DFT results

Compound; Case; Theory; Remark; Scatter (1σ) of the core-level O 1s binding-energy shift (over 32 sites) [eV]
low-density amorphous InGaZnO4 (5.24 g/cm³); O atom (of those within 4 Å) whose 1s level changes most at interstitial H (charge -1); r²SCAN ΔSCF; "not checked against measurements; a learned potential made the glass; some sites aren't minima in HSE06; some sites include a lasting rearrangement of the glass; most sites probably have a lower form"; 0.44